First-principles data

tetragonal Ta₉VO₂₅ (I4̄), germanium substitutional on vanadium; the study of a defect (r2SCAN, against HSE06's band edges, with one trapped carrier's self-interaction removed); energy of formation of the defect with the Fermi energy at the gap centre, in the growth limit that favours it: 0.35 eV
cubic ordered In₀.₇₅Al₀.₂₅As (P4̄3m), hydrogen interstitial defect; the study of a defect (r2SCAN+rVV10, against HSE06's band edges); energy of formation of the defect with the Fermi energy at the gap centre, in the growth limit that favours it: 1.69 eV
TbCuW2O8 (P-1), interstitial Zn; the study of a defect (r2SCAN, against HSE06's band edges); energy of formation of the defect with the Fermi energy at the gap centre, in the growth limit that favours it: 2.62 eV; interstitial formation energy at mid-gap (elemental reference): 0.56 eV
AsS2 (P21), P on S's site; the study of a defect (r2SCAN+rVV10, against HSE06's band edges); energy of formation of the defect with the Fermi energy at the gap centre, in the growth limit that favours it: 1.63 eV
hexagonal Ba₃Te₂O₉ (P6₃/mmc), sodium substitutional on barium; the study of a defect (r2SCAN, against HSE06's band edges, with one trapped carrier's self-interaction removed); energy of formation of the defect with the Fermi energy at the gap centre, in the growth limit that favours it: 1.42 eV; defect formation energy at mid-gap on the lowest-energy site under the most favorable growth conditions: 1.42 eV
MgAs2 (I4122), Ge on As's site; the study of a defect (r2SCAN, against HSE06's band edges); energy of formation of the defect with the Fermi energy at the gap centre, in the growth limit that favours it: 1.36 eV
cubic ordered Ga₀.₂₅Al₀.₇₅Sb (P4̄3m), mercury substitutional on aluminum; the study of a defect (r2SCAN+rVV10, against HSE06's band edges); energy of formation of the defect with the Fermi energy at the gap centre, in the growth limit that favours it: 0.54 eV
cubic ordered InSb₀.₁₂₅As₀.₈₇₅ (F4̄3m), oxygen interstitial defect; the study of a defect (r2SCAN+rVV10, against HSE06's band edges); energy of formation of the defect with the Fermi energy at the gap centre, in the growth limit that favours it: 2.03 eV; interstitial formation energy at mid-gap (elemental reference): -0.89 eV
tetragonal MgHgZn₂Se₄ (I4̄2m), hydrogen interstitial defect; the study of a defect (r2SCAN+rVV10, against HSE06's band edges); energy of formation of the defect with the Fermi energy at the gap centre, in the growth limit that favours it: 1.46 eV
rhombohedral AlSiTe (R3̄m), magnesium interstitial defect; the study of a defect (r2SCAN+rVV10, against HSE06's band edges); energy of formation of the defect with the Fermi energy at the gap centre, in the growth limit that favours it: 2.75 eV; interstitial formation energy at mid-gap (elemental reference): 1.46 eV
tetragonal Zn₂SnSiP₄ (I4̄), gold substitutional on zinc; the study of a defect (r2SCAN, against HSE06's band edges); energy of formation of the defect with the Fermi energy at the gap centre, in the growth limit that favours it: 0.56 eV; defect formation energy at mid-gap on the lowest-energy site under the most favorable growth conditions: 0.56 eV
Sr3Ga2O6 (I4/mmm), V on Ga's site; the study of a defect (r2SCAN, against HSE06's band edges); energy of formation of the defect with the Fermi energy at the gap centre, in the growth limit that favours it: -1.11 eV